Computed values

With vdW-DF2, we obtain for a neutral Cd-on-Hg antisite (next to 4 Te) in CdHgSeTe (space group P3m1) (48-atom cell, from the pure elements) (remark: doubtful: it includes the strain energy of another functional's geometry) a formation energy E_f of -1.08 eV.
With AM05, we obtain for a neutral La-on-Ba antisite in Ba3MgLa3Se8 (space group R-3m) (30-atom cell, from the pure elements) (remark: doubtful: it includes the strain energy of another functional's geometry) a formation energy E_f of 0.66 eV.